Simulation summary

In diffusion in bulk hcp Ru was studied in PBEsol (remark: the same calculation in r2SCAN missed its lab check), where its energy penalty for substitutional occupancy by In relative to its most stable state there equals 0.00 eV and its relative energy of the substitutional In–vacancy pair on Ru sites, referenced to the most stable In state there equals 2.49 eV.